DFT results

- chlorine substituting for oxygen in amorphous indium gallium zinc oxide (In:Ga:Zn = 2:3:1), at an O site originally bonded to Ga at 1.88 Å, Ga at 2.02 Å, Zn at 2.12 Å, In at 2.22 Å: HISS (remark: a learned potential made the glass; not checked against measurements; one site in one model) (+1/-1) transition level below the conduction band -0.34 eV
- reaction 1/2 [RhCl(CO)2]2(g) + 1/4 N2H4(g) → Rh(s) + 2 CO(g) + 1/4 N2(g) + HCl(g): r2SCAN+rVV10//rev-vdW-DF2 (remark: this method missed its lab check, putting depositions too far uphill) electronic contribution to the reaction energy 1.73 eV, reaction Gibbs energy at 200 °C with all gaseous species at partial pressures of 1 bar -0.15 eV, reaction Gibbs energy at 300 °C with all gaseous species at partial pressures of 1 bar -0.49 eV, reaction Gibbs energy at 400 °C with all gaseous species at partial pressures of 1 bar -0.83 eV
- tetragonal P42/nmc HfO2 with Nb substituting 3.12% of the cation sites and N substituting 1.56% of the anion sites, stress-free, one quasi-random Hf31NbO63N cell: HSE06 on r2SCAN+rVV10 geometries (remark: not checked against measurements) top of the occupied states relative to that of the polar Pca2_1 phase, anion-aligned -0.07 eV, conduction band minimum relative to that of the polar Pca21 phase (aligned at the anions) 0.20 eV
- 0.25 ML O(hcp)/Ru(0001)-(2×2), surface Ru atom (bonded to 9 Ru, and to F of the adsorbate; 1.2 Å below the adsorbate-free surface's top heavy atom; one of 2 alike) beside intact adsorbed WF6, coverage 0.99 per nm²: PBEsol ΔSCF on r2SCAN+rVV10 geometries (remark: its lab check passed, but had no case like this; partly dissociated, with a bond stretched by over 18%; a bond of the surface opens) ruthenium 3d5/2 electron binding energy below the Fermi level after calibration against a single experimental peak 279.92 eV, XPS chemical shift of Ru 3d5/2 from the substrate component -0.07 eV
- amorphous SiO2 with 4.1 F per nm², reaction Mo(CO)6 → Mo(CO)5* + CO, 1.45 nm² cell: r2SCAN+rVV10 (remark: this method missed its lab check on barriers; one patch of a glass that a learned potential made; the saddle may be that of another motion; the slab has a lower form) activation barrier relative to the adsorbed state 1.61 eV, saddle-point energy relative to the isolated reactants 0.95 eV
- dissociative electron ionisation of an isolated MoF6 molecule into MoF5⁺, atomic fluorine and 2 outgoing electrons: B2GP-PLYP-D3(BJ)//ωB97X-D3(BJ) (remark: not checked against measurements) 0 K thermochemical threshold energy 13.74 eV
- amorphous InGaZnO_x (In/Ga/Zn molar ratio 3/1/1), Zn atom (neighbours O at 1.94, 2.00 and 2.00 Å; H at 1.93 Å; nearest metal In at 3.09 Å; 1.93 Å from the defect) at an O vacancy holding one H (charge +1; as H on metal; the missing O was bonded to 2 In and 2 Zn; nearest metals Zn at 2.0 Å, In at 2.1 Å, In at 2.4 Å, Zn at 2.6 Å and Zn at 3.1 Å): r2SCAN ΔSCF (remark: not checked against measurements; a learned potential made the glass; without the cell's charged background, about 0.2 eV higher per unit of positive charge) Zn 2p XPS binding energy shift vs. the mean over Zn atoms in the defect-free film 0.27 eV
- first intermediate (IM1) of the aqueous SiH2(OH)-SnH3 + HF reaction (Si–Sn cleavage, SiGeSn cluster model), 3 further explicit waters, etchant at 1 mol/L, associative path; at this point: adduct: B3LYP-D4/C-PCM interatomic distance r(Si-Sn) for the bond to the departing group 2.608 angstrom, d(Si–F) of the new bond 1.860 angstrom, angle between the newly bound group and the leaving group at the reaction center 85 degrees
- amorphous SiOCN with 11% H (modelled as Si40O40N18C10H14), reaction Si-N + H2O → Si-OH + H-N of one molecule with one Si-N bond, at one 1.73 Å bond picked as typical, with the attacked Si bonded to 2 O, 1 N and 1 C, and the leaving N to 3 Si at angles of 116° and 118° to the bond: rev-vdW-DF2 on r2SCAN+rVV10 geometries (remark: barely checked against measurements; the glass is a bond-switching model; probably about 0.2 eV too low, to judge by coupled cluster on molecules; the attacked bond doesn't fully break; a higher saddle may lie on the way) ΔE‡ (relative to the separated gas molecule and glass) 1.54 eV, E_act with respect to the molecule's most favorable state next to the bond 2.12 eV
- adsorbed CH on Si-terminated CoSi2(111) carrying 8.1 pre-adsorbed O per nm², 1.12 nm² cell: rev-vdW-DF2 (remark: this method missed its lab check on clean surfaces; the surface itself rearranges; the layer rearranges into a lower form than its reference; an adsorbed state may be short-lived; the layer has a lower arrangement that the search missed; the search may have missed a lower arrangement of the layer; may include a further rebuilding of the surface) reaction energy of formation from gaseous CH4 and gaseous H2 1.33 eV, change in adsorption energy relative to the clean surface (positive = weaker binding) -0.56 eV
- Fe-doped, O-deficient tetragonal Hf0.5Zr0.5O2 (P42/nmc) with Fe on 12.5% of cation sites and compensating vacancies on 3.12% of O sites, stress-free, one quasi-random Hf14Zr14Fe4O62 cell: GGA-PBEsol (remark: not checked against measurements; the tetragonal cell is distorted, and is tetragonal only on average) shortest cell edge in the pseudocubic setting 5.051 angstrom, pseudocubic lattice parameter bpc, with apc ≤ bpc ≤ cpc 5.073 angstrom, maximum pseudocubic lattice parameter 5.135 angstrom
- Mo thermal ALD on Mo(110) with Mo(CH2CHCHCH2)3 as the precursor and N2H4 as the co-reactant, doses: 10 Pa for 2 s then 100 Pa for 10 s, with 5 s purges: a mean-field microkinetic model on optB88-vdW//rev-vdW-DF2 (worse than guessing on published processes) (remark: this model missed its lab check; the precursor already loosens a ligand as it lands; the model has no sink for the precursor's carbon, so any that stays limits growth; saturation is unsure, as dense layers rebuild the surface; no growth of Mo, with solid C favoured; that may be false, as this functional puts deposition too far uphill; not yet steady) net growth per cycle of molybdenum at a deposition temperature of 300 °C 0.00 atoms/nm²